Task: estimate the r2SCAN+rVV10 result for Li$_{11}$Si$_6$As$_5$Te$_{22}$ in C2, monoclinic.
Answer: ρ$_{calc}$ 4.79 g/cm3, formation energy with respect to competing phases 61 meV/atom and cohesive energy per atom 3.09 eV per atom

Task: estimate the DFT-r2SCAN result for Ba$_3$UO$_6$ in R-3, rhombohedral.
Answer: ρ$_{calc}$ 6.13 g/cm3, formation energy with respect to competing phases 15 meV/atom and cohesive energy per atom 6.14 eV per atom

Task: estimate the r2SCAN+rVV10 result for InAlCl$_6$ in C2, monoclinic.
Answer: ρ$_{calc}$ 3.04 g/cm3, formation energy with respect to competing phases 9 meV/atom and cohesive energy per atom 3.41 eV per atom

Task: estimate the DFT-r2SCAN result for K$_2$SrCoH$_5$ in I4mm, tetragonal.
Answer: ρ$_{calc}$ 2.84 g/cm3, formation energy with respect to competing phases 238 meV/atom and cohesive energy per atom 2.39 eV per atom

Task: estimate the r2SCAN+rVV10 result for NaSbB$_6$O$_{12}$ in P-3, trigonal.
Answer: ρ$_{calc}$ 2.64 g/cm3, formation energy with respect to competing phases 54 meV/atom and cohesive energy per atom 6.15 eV per atom

Q: What does r2SCAN+rVV10 give for TiGe$_2$O$_6$ in R3, rhombohedral?
A: The ρ$_{calc}$ is 5.16 g/cm3, the formation energy with respect to competing phases is 137 meV/atom and the cohesive energy per atom is 5.61 eV per atom.

Task: estimate the DFT-r2SCAN result for Na$_4$Ti$_3$OsO$_{12}$ in P2$_1$/c, monoclinic.
Answer: ρ$_{calc}$ 4.71 g/cm3, formation energy with respect to competing phases 38 meV/atom and cohesive energy per atom 5.37 eV per atom

Q: What does r2SCAN+rVV10 give for NaTl$_3$Te$_4$ in I422, tetragonal?
A: The ρ$_{calc}$ is 7.44 g/cm3, the formation energy with respect to competing phases is 40 meV/atom and the cohesive energy per atom is 2.67 eV per atom.

Task: estimate the DFT-r2SCAN result for potassium hexahydridoplatinate in Fm-3m, cubic.
Answer: ρ$_{calc}$ 3.47 g/cm3, formation energy with respect to competing phases -102 meV/atom and cohesive energy per atom 2.86 eV per atom

In experiments on CsI3 (Pnma), the density is 4.47 g/cm³.
Task: estimate the DFT-r2SCAN result for cesium triiodide in Pnma, orthorhombic.
Answer: ρ$_{calc}$ 4.27 g/cm3, formation energy with respect to competing phases -16 meV/atom and cohesive energy per atom 2.07 eV per atom

Task: estimate the DFT-r2SCAN result for NaLiB$_2$O$_4$ in R3, rhombohedral.
Answer: ρ$_{calc}$ 2.43 g/cm3 and cohesive energy per atom 5.75 eV per atom

Q: What does DFT-r2SCAN give for Rb3RhH6 in P-3m1?
A: The ρ$_{calc}$ is 2.70 g/cm3, the formation energy with respect to competing phases is 30 meV/atom and the cohesive energy per atom is 2.53 eV per atom.

Task: estimate the DFT-r2SCAN result for Zr$_3$O$_4$F$_4$ in I-42m, tetragonal.
Answer: ρ$_{calc}$ 5.26 g/cm3 and cohesive energy per atom 6.71 eV per atom

Q: What does DFT-r2SCAN give for LiSr$_2$Mg$_3$ in P6$_3$/mmc, hexagonal?
A: The ρ$_{calc}$ is 2.24 g/cm3, the formation energy with respect to competing phases is 7 meV/atom, the cohesive energy per atom is 1.79 eV per atom and the density of states at the Fermi energy is 0.70 per eV per atom.

Q: What does DFT-r2SCAN give for TlLaO$_2$ in R-3m, rhombohedral?
A: The ρ$_{calc}$ is 8.08 g/cm3, the formation energy with respect to competing phases is 112 meV/atom and the cohesive energy per atom is 5.36 eV per atom.

Task: estimate the rev-vdW-DF2 result for PbHgBr4 in C2/m.
Answer: ρ$_{calc}$ 6.16 g/cm3 and formation energy with respect to competing phases 35 meV/atom

As measured, GaPO4 (α-quartz homeotype, P3121) has a density of 3.57 g/cm³ (single crystal, 298 K).
Task: estimate the DFT-r2SCAN result for CrVO4-type gallium phosphate.
Answer: ρ$_{calc}$ 4.43 g/cm3, formation energy with respect to competing phases 29 meV/atom and cohesive energy per atom 5.21 eV per atom

Task: estimate the DFT-r2SCAN result for rubidium uranate in I4/mmm, tetragonal.
Answer: ρ$_{calc}$ 5.92 g/cm3, formation energy with respect to competing phases -90 meV/atom and cohesive energy per atom 5.46 eV per atom

Task: estimate the DFT-r2SCAN result for Na4Zr2Si3O12 in R-3c.
Answer: ρ$_{calc}$ 3.39 g/cm3, formation energy with respect to competing phases 2 meV/atom and cohesive energy per atom 6.02 eV per atom

Q: What does r2SCAN+rVV10 give for ThCSb in P4/nmm, tetragonal?
A: The ρ$_{calc}$ is 8.19 g/cm3, the formation energy with respect to competing phases is 562 meV/atom, the cohesive energy per atom is 5.82 eV per atom and the density of states at the Fermi energy is 0.66 per eV per atom.

Task: estimate the DFT-r2SCAN result for KTiF$_5$ in C2/c, monoclinic.
Answer: ρ$_{calc}$ 2.43 g/cm3 and cohesive energy per atom 4.97 eV per atom

As measured, Mo2NiB2 (Immm) has a density of 8.4 g/cm³.
Task: estimate the DFT-r2SCAN result for Mo2NiB2 in Immm.
Answer: ρ$_{calc}$ 8.85 g/cm3, formation energy with respect to competing phases -24 meV/atom, cohesive energy per atom 6.16 eV per atom and density of states at the Fermi energy 0.35 per eV per atom

Q: What does DFT-r2SCAN give for BeInGaSe4 in I-4?
A: The ρ$_{calc}$ is 5.02 g/cm3, the formation energy with respect to competing phases is 2 meV/atom and the cohesive energy per atom is 3.51 eV per atom.

Task: estimate the DFT-r2SCAN result for Au2Pb in Fd-3m.
Answer: ρ$_{calc}$ 15.35 g/cm3, formation energy with respect to competing phases 14 meV/atom, cohesive energy per atom 3.28 eV per atom and density of states at the Fermi energy 0.18 per eV per atom